First-principles data

At the DFT (PBE) level, Li4AgCuBi2 (R3m, rhombohedral) (remark: doubtful) shows a mean density of states in a window of roughly ±0.4 eV centred on E_F of 0.107 states/eV per atom.
According to DFT (r2SCAN), palladium replacing gold (next to 2 Ag and 10 Au) in AgAu7 (Fm-3m, cubic) (site fraction 1/28) has a mean density of states in a window of roughly ±0.4 eV centred on E_F of 0.264 states/eV per atom.
At the optB88-vdW level, TaSnSe4 (P-3m1, trigonal) shows a mean density of states in a window of roughly ±0.4 eV centred on E_F of 0.327 states/eV per atom.
According to PBE+rVV10L, TiVO4 (Pc, monoclinic) has a mean density of states in a window of roughly ±0.4 eV centred on E_F of 0.364 states/eV per atom, a spin polarisation of the electronic states near the Fermi level of 86.82 % and a maximum site-projected spin moment of 0.937 μ_B.
At the DFT (PBE) level, GeCSi6 (R3, rhombohedral) shows a mean density of states in a window of roughly ±0.4 eV centred on E_F of 0.147 states/eV per atom.
At the DFT (PBEsol) level, titanium replacing niobium in VTaNbC3 (P3m1, trigonal) (site fraction 1/4) (remark: doubtful: the cells may differ in a second way, such as a distortion that only some of them made, so their differences needn't come from the stated change) shows a mean density of states in a window of roughly ±0.4 eV centred on E_F of 0.374 states/eV per atom.
According to DFT (PBEsol), a free-standing 2D crystal of IrRhAs2I2 has a mean density of states in a window of roughly ±0.4 eV centred on E_F of 0.575 states/eV per atom.
At the LAK level, a neutral oxygen interstitial defect in PtSn4 (C2/c, monoclinic) (30-atom supercell) shows a mean density of states in a window of roughly ±0.4 eV centred on E_F of 0.264 states/eV per atom.